Computed values

Task: estimate the MS2 result for Rh2TiSn in I4/mmm.
Answer: formation energy from the elements -0.82 eV per atom

Task: estimate the DFT (r2SCAN) result for CaYAg in I4mm.
Answer: formation energy from the elements -0.16 eV per atom

Q: What does r2SCAN+U give for Cu3TiO4 in C2/m?
A: The formation energy from the elements is -1.62 eV per atom.

In the lab, VOCl (Pmmn) shows a formation enthalpy of -600 kJ/mol (298.15 K).
Q: What does r2SCAN0 give for vanadium(III) oxide chloride (VOCl) in Pmmn?
A: The formation energy from the elements is -2.65 eV per atom.

Task: estimate the DFT (r2SCAN) result for RbCl2F8 in C2/m.
Answer: formation energy from the elements -1.10 eV per atom

Q: What does r2SCAN+U give for CrV2O6 in P-1?
A: The formation energy from the elements is -2.35 eV per atom.

Task: estimate the DFT (r2SCAN) result for Pu2N2Se in P63/mmc.
Answer: formation energy from the elements -1.70 eV per atom

Q: What does MS2 give for L21 Pd2ZrSn?
A: The formation energy from the elements is -0.81 eV per atom.